Relaxed structures from a DFT study of Te on Sb's site at the Sb core of the 90° Shockley partial in GaSb (F-43m)

They can include metastable forms and reference structures, such as a clean host or a free molecule. Learned potentials proposed many of the starting structures, and made any amorphous part.

The defect in the dipole's cell (Ga288Sb287Te), relaxed in r2SCAN:
576
Lattice="21.2393 -21.3152 0.0118 23.7565 21.3152 -0.032 0 0 17.3492" pbc="T T T"
Sb 22.114 -18.21 0.007
Ga 24.59 -17.308 0.008
Sb 24.481 -14.65 0.004
Ga 19.458 -13.769 0.004
Sb 11.872 -11.125 0.008
Sb 19.431 -11.105 0.004
Sb 26.918 -11.072 -0.001
Ga 21.942 -10.216 0.002
Sb 21.981 -7.556 0.006
Sb 29.433 -7.557 -0.003
Ga 24.489 -6.659 0.003
Ga 31.927 -6.703 0.012
Ga 9.309 -6.626 0.01
Sb 31.991 -4.06 0.03
Sb 39.25 -4.13 0.001
Sb 9.221 -3.959 0.013
Sb 24.611 -4.001 0.008
Ga 4.161 -3.103 0.011
Ga 19.657 -3.12 0.002
Ga 27.118 -3.093 0.001
Sb 20.007 -0.471 0.003
Sb 27.416 -0.442 -0.002
Ga 22.52 0.448 -0.009
Ga 1.257 0.451 0.035
Sb 22.845 3.097 0
Sb 30.382 3.098 0.007
Sb 15.513 3.228 -0.002
Ga 32.979 3.923 0.049
Ga 17.992 4.046 -0.001
Ga 25.367 4.005 0.003
Sb 33.057 6.61 0.019
Sb 18.065 6.679 -0.001
Sb 25.494 6.664 -0.002
Ga 35.6 7.486 -0.021
Ga 20.55 7.555 -0.007
Ga 28.014 7.552 0.004
Sb 20.578 10.202 -0.007
Sb 28.06 10.216 -0.006
Ga 15.611 11.046 0.009
Ga 23.065 11.098 -0.014
Ga 30.578 11.1 0.002
Sb 15.589 13.682 0.036
Sb 23.034 13.753 -0.019
Sb 30.558 13.77 -0.013
Ga 18.068 14.548 -0.019
Ga 25.524 14.652 -0.02
Sb 25.423 17.31 -0.027
Ga 20.439 18.161 -0.025
Ga 34.484 -3.247 0.124
Sb 3.792 -0.446 0.097
Ga 8.601 0.432 0.074
Ga 14.948 0.667 0.338
Sb 34.89 -0.65 0.428
Ga 12.658 0.659 1.339
Sb 37.546 -0.637 1.884
Sb 13.233 -3.869 2
Sb 11.87 3.15 2.022
Sb 30.626 -11.094 2.143
Ga 13.176 -6.561 2.089
Ga 37.996 -3.235 2.14
Ga 15.861 -3.056 2.142
Sb 31.032 -0.483 2.134
Ga 42.54 0.468 2.138
Ga 36.896 3.811 2.138
Ga 7.028 4.058 2.119
Ga 14.283 4.142 2.131
Sb 36.867 6.532 2.136
Ga 9.413 7.593 2.096
Sb 21.678 17.275 2.144
Ga 24.141 18.19 2.141
Sb 18.367 -18.203 2.16
Ga 20.859 -17.3 2.171
Sb 20.737 -14.648 2.169
Sb 28.184 -14.618 2.15
Ga 15.635 -13.819 2.169
Ga 23.232 -13.76 2.168
Sb 15.641 -11.127 2.163
Sb 23.194 -11.104 2.168
Ga 33.128 -10.283 2.156
Ga 10.62 -10.178 2.182
Ga 18.165 -10.223 2.175
Ga 25.684 -10.203 2.17
Sb 33.12 -7.659 2.162
Sb 25.715 -7.552 2.17
Sb 10.638 -7.477 2.172
Sb 18.209 -7.548 2.184
Ga 35.597 -6.808 2.244
Ga 20.736 -6.669 2.178
Ga 28.21 -6.67 2.162
Sb 5.465 -3.966 2.188
Sb 20.864 -4.005 2.188
Sb 28.304 -4.015 2.166
Ga 23.39 -3.102 2.176
Ga 30.797 -3.141 2.183
Ga 7.974 -3.024 2.225
Sb 16.409 -0.438 2.243
Sb 23.677 -0.448 2.188
Ga 18.901 0.434 2.205
Ga 5.093 0.46 2.249
Ga 26.203 0.469 2.162
Sb 34.244 2.973 2.231
Sb 4.591 3.102 2.166
Sb 19.143 3.09 2.171
Sb 26.6 3.111 2.177
Ga 21.638 3.991 2.173
Ga 29.162 3.991 2.191
Sb 21.76 6.648 2.165
Sb 29.272 6.66 2.176
Sb 14.346 6.754 2.164
Ga 31.819 7.515 2.2
Ga 16.845 7.552 2.167
Ga 24.258 7.555 2.167
Sb 16.855 10.184 2.173
Sb 24.306 10.215 2.16
Sb 31.859 10.207 2.172
Ga 19.335 11.07 2.164
Ga 26.809 11.116 2.161
Sb 19.304 13.714 2.162
Sb 26.793 13.779 2.154
Ga 21.776 14.623 2.15
Ga 29.301 14.684 2.159
Sb 23.799 20.849 2.153
Sb 35.564 -4.181 2.315
Sb 7.682 -0.359 2.412
Ga 33.532 0.374 2.455
Sb 12.671 -0.384 3.871
Ga 12.084 -2.982 4.223
Sb 41.255 -0.473 4.23
Ga 38.682 0.434 4.15
Ga 10.668 4.106 4.222
Sb 22.114 -18.205 4.342
Ga 24.592 -17.306 4.345
Sb 16.957 -14.663 4.333
Sb 24.471 -14.656 4.339
Ga 19.468 -13.77 4.337
Ga 26.95 -13.767 4.334
Sb 11.878 -11.125 4.342
Sb 19.44 -11.108 4.338
Sb 26.902 -11.12 4.334
Ga 29.385 -10.25 4.319
Ga 14.389 -10.175 4.322
Ga 21.948 -10.222 4.338
Sb 21.988 -7.562 4.339
Sb 29.382 -7.618 4.33
Sb 14.411 -7.478 4.298
Ga 31.882 -6.842 4.327
Ga 24.491 -6.66 4.338
Sb 31.88 -4.226 4.325
Sb 39.218 -4.066 4.327
Sb 24.612 -4.004 4.339
Ga 4.128 -3.114 4.344
Ga 27.116 -3.106 4.334
Sb 3.764 -0.455 4.349
Sb 27.377 -0.452 4.334
Ga 29.874 0.434 4.293
Ga 1.254 0.46 4.329
Sb 15.43 3.097 4.277
Sb 22.851 3.098 4.344
Sb 38.304 3.075 4.294
Sb 8.198 3.227 4.322
Ga 17.919 3.97 4.332
Ga 25.372 4.01 4.342
Ga 40.823 3.991 4.293
Sb 18.034 6.624 4.332
Sb 10.649 6.736 4.251
Sb 25.504 6.673 4.335
Ga 20.523 7.519 4.332
Ga 35.619 7.485 4.317
Ga 13.125 7.597 4.334
Ga 28.024 7.574 4.335
Sb 13.118 10.22 4.336
Sb 20.564 10.171 4.327
Sb 28.084 10.245 4.327
Ga 15.622 11.026 4.348
Ga 23.049 11.084 4.328
Ga 30.608 11.152 4.329
Sb 23.021 13.742 4.32
Sb 30.624 13.838 4.32
Ga 18.056 14.599 4.324
Ga 25.509 14.64 4.318
Sb 25.401 17.297 4.312
Ga 20.417 18.192 4.294
Ga 16.957 -6.62 4.351
Ga 9.395 -6.507 4.35
Sb 17.047 -3.946 4.364
Sb 9.421 -3.794 4.354
Ga 19.621 -3.097 4.355
Sb 19.967 -0.448 4.438
Ga 15.155 0.423 4.395
Ga 22.506 0.448 4.391
Sb 30.417 3.06 4.36
Ga 33.048 3.875 4.422
Sb 33.08 6.579 4.38
Sb 15.607 13.652 4.373
Ga 34.3 -3.295 4.485
Ga 8.793 0.662 4.683
Sb 33.808 -0.699 4.948
Ga 11.075 0.648 5.691
Sb 31.199 -0.659 6.294
Sb 37.7 -0.503 6.388
Ga 42.49 0.449 6.421
Sb 11.816 3.14 6.371
Ga 9.422 7.577 6.441
Sb 18.345 -18.213 6.504
Ga 20.843 -17.314 6.511
Sb 20.728 -14.656 6.512
Sb 28.179 -14.61 6.52
Ga 15.692 -13.758 6.502
Ga 23.225 -13.771 6.512
Sb 15.67 -11.084 6.489
Sb 23.185 -11.113 6.511
Sb 30.628 -11.101 6.486
Ga 10.624 -10.183 6.513
Ga 18.19 -10.206 6.505
Ga 25.676 -10.218 6.502
Ga 33.117 -10.248 6.517
Sb 25.701 -7.568 6.508
Sb 33.111 -7.623 6.523
Sb 10.639 -7.483 6.516
Sb 18.231 -7.542 6.502
Ga 35.604 -6.811 6.546
Ga 20.756 -6.665 6.509
Ga 28.196 -6.703 6.503
Ga 13.173 -6.565 6.489
Sb 28.266 -4.058 6.508
Sb 5.439 -3.997 6.502
Sb 20.885 -4.006 6.508
Sb 13.222 -3.871 6.479
Ga 30.759 -3.259 6.482
Ga 37.964 -3.169 6.476
Ga 7.937 -3.051 6.502
Ga 23.413 -3.105 6.514
Sb 23.751 -0.456 6.532
Ga 26.26 0.472 6.525
Sb 4.585 3.117 6.506
Sb 19.114 3.082 6.511
Sb 26.609 3.118 6.51
Ga 14.3 4.004 6.463
Ga 21.623 3.978 6.506
Ga 29.162 4.002 6.499
Ga 37.024 3.967 6.505
Ga 7.035 4.069 6.517
Sb 21.752 6.639 6.502
Sb 36.941 6.639 6.488
Sb 14.324 6.655 6.485
Sb 29.274 6.669 6.502
Ga 16.817 7.509 6.499
Ga 24.252 7.544 6.5
Ga 31.813 7.543 6.515
Sb 16.847 10.148 6.509
Sb 24.301 10.204 6.495
Sb 31.857 10.225 6.499
Ga 19.326 11.053 6.489
Ga 26.804 11.101 6.493
Sb 19.304 13.701 6.477
Sb 26.781 13.763 6.485
Ga 21.769 14.636 6.482
Ga 29.286 14.659 6.481
Sb 21.666 17.295 6.469
Ga 24.137 18.205 6.474
Sb 23.804 20.866 6.461
Sb 35.573 -4.185 6.591
Ga 15.815 -3.016 6.558
Sb 7.342 -0.434 6.608
Ga 18.669 0.44 6.599
Ga 4.864 0.456 6.552
Sb 34.504 3.045 6.589
Sb 16.067 -0.355 6.745
Ga 35.252 0.465 6.815
Sb 11.071 -0.415 8.201
Ga 11.722 -3.01 8.549
Sb 14.448 -7.525 8.637
Sb 39.221 -4.106 8.616
Sb 27.569 -0.454 8.621
Sb 41.376 -0.478 8.623
Ga 38.874 0.404 8.57
Ga 30.162 0.451 8.605
Sb 30.467 3.099 8.638
Ga 10.682 4.088 8.558
Sb 10.64 6.717 8.61
Ga 13.124 7.564 8.65
Ga 18.061 14.568 8.637
Sb 25.42 17.315 8.642
Ga 20.414 18.176 8.637
Sb 22.106 -18.209 8.684
Ga 24.584 -17.309 8.685
Sb 16.96 -14.654 8.679
Sb 24.477 -14.652 8.681
Ga 19.469 -13.76 8.684
Ga 26.945 -13.717 8.676
Sb 11.882 -11.112 8.688
Sb 19.44 -11.096 8.682
Sb 26.915 -11.075 8.675
Ga 14.404 -10.205 8.664
Ga 21.949 -10.211 8.681
Ga 29.408 -10.204 8.655
Sb 29.43 -7.559 8.672
Sb 21.99 -7.549 8.684
Ga 16.987 -6.654 8.676
Ga 24.499 -6.655 8.683
Ga 31.923 -6.699 8.691
Ga 9.311 -6.627 8.684
Sb 31.974 -4.053 8.689
Sb 9.222 -3.959 8.688
Sb 17.113 -3.992 8.673
Sb 24.627 -3.994 8.687
Ga 4.158 -3.1 8.683
Ga 19.666 -3.115 8.684
Ga 27.141 -3.095 8.683
Sb 20.022 -0.467 8.689
Ga 8.602 0.432 8.749
Ga 22.543 0.445 8.687
Ga 1.238 0.45 8.7
Sb 38.327 3.038 8.665
Sb 8.261 3.111 8.656
Sb 22.848 3.096 8.676
Sb 15.511 3.228 8.675
Ga 33.069 3.921 8.703
Ga 17.988 4.049 8.677
Ga 25.37 4.003 8.674
Ga 40.822 3.998 8.657
Sb 33.088 6.611 8.668
Sb 18.062 6.681 8.675
Sb 25.495 6.663 8.671
Ga 28.015 7.549 8.67
Ga 35.626 7.504 8.661
Ga 20.546 7.557 8.667
Sb 13.117 10.193 8.661
Sb 20.576 10.203 8.662
Sb 28.061 10.214 8.665
Ga 15.617 11.019 8.674
Ga 23.062 11.104 8.659
Ga 30.578 11.105 8.667
Sb 15.6 13.646 8.692
Sb 23.031 13.759 8.65
Sb 30.558 13.774 8.657
Ga 25.521 14.657 8.653
Ga 34.481 -3.274 8.804
Sb 3.78 -0.444 8.766
Ga 14.943 0.668 9.016
Sb 34.961 -0.682 9.195
Ga 12.655 0.659 10.016
Sb 37.589 -0.679 10.622
Sb 13.233 -3.868 10.677
Sb 11.868 3.15 10.698
Sb 28.183 -14.616 10.827
Ga 15.639 -13.817 10.849
Ga 23.232 -13.758 10.848
Sb 15.646 -11.124 10.842
Sb 23.199 -11.101 10.846
Sb 30.622 -11.088 10.823
Ga 33.117 -10.263 10.841
Ga 25.69 -10.197 10.849
Sb 10.639 -7.475 10.849
Sb 25.728 -7.544 10.85
Ga 28.224 -6.656 10.844
Ga 13.177 -6.56 10.767
Ga 38.001 -3.289 10.794
Ga 15.861 -3.055 10.818
Ga 26.339 0.452 10.823
Ga 42.526 0.459 10.799
Sb 4.59 3.103 10.841
Sb 19.143 3.095 10.846
Sb 26.627 3.107 10.831
Ga 36.898 3.81 10.832
Ga 21.638 3.995 10.845
Ga 29.187 3.972 10.828
Ga 7.027 4.06 10.794
Ga 14.281 4.142 10.807
Sb 36.876 6.533 10.826
Sb 29.285 6.648 10.828
Sb 21.759 6.651 10.837
Sb 14.345 6.754 10.841
Ga 31.824 7.526 10.843
Ga 9.411 7.597 10.774
Ga 16.844 7.552 10.845
Ga 24.258 7.557 10.837
Sb 24.305 10.217 10.831
Sb 31.86 10.214 10.831
Ga 19.334 11.071 10.83
Ga 26.809 11.115 10.831
Sb 19.302 13.715 10.816
Sb 26.792 13.779 10.825
Ga 21.773 14.625 10.819
Ga 29.3 14.682 10.831
Sb 21.673 17.277 10.799
Ga 24.136 18.191 10.808
Sb 23.789 20.85 10.822
Sb 18.362 -18.21 10.852
Ga 20.854 -17.302 10.855
Sb 20.737 -14.649 10.85
Ga 10.623 -10.176 10.86
Ga 18.169 -10.22 10.853
Sb 33.11 -7.635 10.854
Sb 18.216 -7.544 10.861
Ga 35.609 -6.864 10.89
Ga 20.746 -6.664 10.856
Sb 5.462 -3.967 10.861
Sb 20.882 -3.999 10.866
Sb 28.335 -4 10.852
Ga 23.415 -3.096 10.858
Ga 30.836 -3.131 10.871
Ga 7.972 -3.024 10.898
Sb 31.153 -0.482 10.862
Sb 16.407 -0.437 10.918
Sb 23.768 -0.448 10.853
Ga 18.899 0.438 10.88
Ga 5.089 0.46 10.919
Sb 34.248 3.016 10.916
Sb 16.854 10.183 10.851
Sb 35.589 -4.259 10.961
Sb 7.678 -0.359 11.085
Ga 33.617 0.419 11.164
Sb 12.668 -0.384 12.545
Ga 12.08 -2.982 12.898
Sb 41.314 -0.491 12.937
Ga 38.746 0.354 12.867
Ga 10.668 4.108 12.897
Sb 10.65 6.738 12.926
Sb 22.123 -18.203 13.018
Ga 24.599 -17.298 13.021
Sb 16.94 -14.692 13.013
Sb 24.481 -14.646 13.015
Ga 19.453 -13.784 13.017
Ga 26.96 -13.747 13.011
Sb 11.879 -11.127 13.023
Sb 19.436 -11.118 13.015
Sb 26.923 -11.095 13.012
Ga 14.387 -10.177 13
Ga 21.947 -10.223 13.015
Ga 29.406 -10.203 12.998
Sb 21.997 -7.561 13.016
Sb 29.428 -7.56 13.012
Sb 14.412 -7.48 12.975
Ga 24.503 -6.652 13.017
Ga 31.92 -6.71 13.022
Ga 16.957 -6.621 13.026
Ga 9.392 -6.507 13.025
Sb 31.987 -4.071 13.038
Sb 39.257 -4.104 12.969
Sb 24.642 -3.994 13.021
Sb 17.05 -3.946 13.037
Sb 9.418 -3.795 13.028
Ga 4.125 -3.117 13.017
Ga 19.624 -3.096 13.025
Ga 27.156 -3.09 13.027
Sb 3.765 -0.457 13.02
Sb 27.491 -0.442 13.035
Ga 22.532 0.446 13.036
Ga 1.257 0.459 12.996
Sb 38.262 2.994 13.003
Sb 15.431 3.096 12.951
Sb 22.86 3.099 13.008
Sb 30.408 3.103 13.03
Sb 8.199 3.227 12.996
Ga 17.919 3.976 13.007
Ga 25.385 4.004 13.002
Ga 40.783 3.955 12.985
Sb 18.033 6.63 13.011
Sb 33.063 6.632 13.036
Sb 25.509 6.668 12.999
Ga 20.523 7.524 13.005
Ga 35.613 7.483 12.998
Ga 13.125 7.602 13.008
Ga 28.032 7.563 12.995
Sb 13.118 10.225 13.01
Sb 20.562 10.177 12.998
Sb 28.085 10.237 12.994
Ga 15.624 11.029 13.029
Ga 23.049 11.084 13
Ga 30.608 11.145 12.999
Sb 23.019 13.74 12.99
Sb 30.622 13.834 12.992
Ga 18.067 14.569 12.991
Ga 25.508 14.638 12.991
Sb 25.396 17.296 12.981
Ga 20.447 18.175 12.97
Ga 34.443 -3.164 13.087
Sb 34.995 -0.6 13.142
Sb 19.984 -0.447 13.098
Ga 15.152 0.424 13.067
Ga 30.027 0.46 13.058
Ga 32.994 3.956 13.073
Sb 15.608 13.653 13.052
Ga 8.791 0.661 13.356
Ga 11.073 0.648 14.365
Sb 11.817 3.139 15.044
Te 37.722 -0.632 15.142
Ga 42.539 0.449 15.105
Ga 14.302 4.003 15.136
Ga 9.426 7.586 15.114
Sb 21.678 17.279 15.149
Sb 23.837 20.864 15.145
Sb 18.353 -18.221 15.178
Ga 20.848 -17.312 15.185
Sb 20.733 -14.655 15.186
Sb 28.185 -14.605 15.193
Ga 15.636 -13.82 15.176
Ga 23.23 -13.762 15.186
Sb 15.644 -11.129 15.162
Sb 23.196 -11.103 15.185
Sb 30.635 -11.09 15.158
Ga 10.62 -10.182 15.188
Ga 18.167 -10.233 15.178
Ga 25.689 -10.196 15.176
Ga 33.121 -10.23 15.185
Sb 18.22 -7.562 15.175
Sb 33.125 -7.6 15.193
Sb 10.636 -7.482 15.19
Sb 25.728 -7.541 15.185
Ga 35.614 -6.773 15.224
Ga 20.745 -6.675 15.18
Ga 13.17 -6.565 15.163
Ga 28.227 -6.648 15.182
Sb 5.437 -4.001 15.176
Sb 20.879 -4.014 15.177
Sb 28.346 -3.993 15.199
Sb 13.22 -3.871 15.151
Ga 38.064 -3.292 15.163
Ga 7.934 -3.052 15.176
Ga 23.407 -3.109 15.181
Ga 30.85 -3.109 15.205
Ga 15.813 -3.016 15.228
Sb 23.742 -0.458 15.189
Sb 31.26 -0.475 15.234
Ga 4.864 0.456 15.225
Ga 26.248 0.472 15.174
Sb 34.256 2.993 15.246
Sb 4.591 3.118 15.18
Sb 19.119 3.082 15.18
Sb 26.6 3.119 15.182
Ga 36.878 3.812 15.178
Ga 21.63 3.978 15.173
Ga 29.145 4.015 15.186
Ga 7.039 4.073 15.191
Sb 36.875 6.532 15.165
Sb 21.755 6.64 15.173
Sb 14.326 6.653 15.156
Sb 29.265 6.677 15.178
Ga 16.816 7.517 15.179
Ga 24.258 7.54 15.169
Ga 31.803 7.548 15.198
Sb 16.845 10.158 15.194
Sb 24.302 10.201 15.166
Sb 31.851 10.228 15.178
Ga 19.328 11.05 15.168
Ga 26.807 11.095 15.164
Sb 19.306 13.695 15.158
Sb 26.781 13.758 15.158
Ga 21.774 14.623 15.16
Ga 29.286 14.653 15.156
Ga 24.144 18.199 15.154
Sb 35.597 -4.147 15.25
Sb 7.342 -0.435 15.282
Ga 33.871 0.328 15.337
Ga 18.673 0.44 15.259
Sb 16.07 -0.355 15.412
Sb 11.071 -0.415 16.875
Ga 11.722 -3.01 17.223
Ga 10.684 4.089 17.231
Sb 16.946 -14.668 17.348
Ga 26.948 -13.714 17.349
Ga 14.393 -10.217 17.333
Ga 29.411 -10.202 17.327
Sb 14.442 -7.534 17.308
Ga 16.979 -6.661 17.346
Sb 17.105 -3.997 17.343
Sb 41.433 -0.492 17.301
Ga 38.95 0.387 17.27
Ga 29.933 0.465 17.297
Sb 38.306 2.999 17.314
Sb 8.263 3.111 17.33
Ga 40.803 3.985 17.314
Sb 10.643 6.718 17.28
Ga 13.129 7.561 17.318
Sb 13.123 10.191 17.323
